Computed values

formula & symmetry & case & functional & remark & result \\
\hline
trigonal Ge$_2$PbSi & P3m1 & - & DFT-LDA & - & N(E) within ~0.4 eV of E$_F$ 0.167 states/eV per atom \\
trigonal HfRe$_6$V$_2$Zr$_3$ & P3m1 & - & GGA-PBE & - & N(E) within ~0.4 eV of E$_F$ 0.810 states/eV per atom; excess enthalpy over a mechanical mixture of P63/mmc Hf$_2$VRe$_3$ and P63/mmc Zr$_2$VRe$_3$ -0.077 meV per atom \\
trigonal HfN$_3$TiZr & P3m1 & V$_{N}^{0}$ (next to 3 Hf and 3 Ti), 24-atom cell & GGA-PBE & - & N(E) within ~0.4 eV of E$_F$ 0.381 states/eV per atom \\
NbWC & P4/nmm & Zr substituting for Nb, 1 in 8 & SCAN & - & N(E) within ~0.4 eV of E$_F$ 0.427 states/eV per atom \\
monoclinic LiNiO$_7$P$_2$ & C2 & V$_{O}^{0}$ (site 2 of 4), 33-atom cell & WC & - & N(E) within ~0.4 eV of E$_F$ 0.309 states/eV per atom; spin polarization around the Fermi energy -63.92 %; net spin magnetisation per cell 4.985 μB; highest spin moment of any atom 1.675 μB \\
orthorhombic Ge$_2$HfSi$_2$Ti & F222 & - & GGA-PBE & - & N(E) within ~0.4 eV of E$_F$ 0.349 states/eV per atom \\
trigonal CN$_2$NbTi$_2$ & P3m1 & V$_{Ti}^{0}$ (next to 6 N), 24-atom cell & GGA-PBEsol & - & N(E) within ~0.4 eV of E$_F$ 0.331 states/eV per atom \\
hexagonal Co$_3$Ga & P6$_3$/mmc & Al$_{Ga}$, 1 in 6 & r²SCAN & - & N(E) within ~0.4 eV of E$_F$ 1.044 states/eV per atom; spin polarization around the Fermi energy -70.16 %; net spin magnetisation per cell 27.85 μB; highest spin moment of any atom 1.693 μB \\
tetragonal AlC$_2$InTi$_6$ & P4/mmm & V$_{Ti}^{0}$ (site 2 of 3), 30-atom cell & r²SCAN & doubtful: the average over energy may be far from the value at the Fermi level itself, and can even change the other way & N(E) within ~0.4 eV of E$_F$ 0.593 states/eV per atom \\
tetragonal CuIrMo$_6$ & P4/mmm & - & GGA-PBE & - & N(E) within ~0.4 eV of E$_F$ 0.840 states/eV per atom \\
cubic Mg$_3$MnNi$_2$ & Fd$\bar{3}$m & Cr$_{Mn}$, 1 in 4 & GGA-PBEsol & - & N(E) within ~0.4 eV of E$_F$ 0.595 states/eV per atom; spin polarization around the Fermi energy 13.41 %; net spin magnetisation per cell 11.45 μB; highest spin moment of any atom 2.924 μB \\
Ni2AgIn & P-6m2 & - & GGA-PBEsol & - & N(E) within ~0.4 eV of E$_F$ 0.734 states/eV per atom \\